Simulation summary

Within DFT (r2SCAN), V_O defect in the interface region of SiO2 on Ge(001) (a-SiO2 side, 5.3 Å from interface 2, site with 2 Si nearest neighbors) (remark: one site in one model; shallow levels aren't counted) is found to have a stable charge across the gap of Ge of 0.00 e.